compound  system  functional  remark  change in the cell's dipole moment on adsorption (positive if its positive end points outward) [e Å]  zero-point correction to the adsorption energy [eV]  harmonic entropy of adsorption (250 °C, 1 bar) [J/(mol K)]
dehydrated amorphous SiO2 with 1.4 free OH groups per nm² and strained, exposed Si atoms  B2H6 adsorbed, surface cell area 1.45 nm²  r2SCAN+rVV10  one patch of a glass that a learned potential made; the slab has a lower form  0.03  0.02  -113